Computed values

crystal & symmetry & system & method & remark & top zone-centre optical mode [1/cm] \\
\hline
HfGe$_2$ & No. 180 & in the TaGe$_2$ lattice & r2SCAN & without LO-TO splitting & 262 \\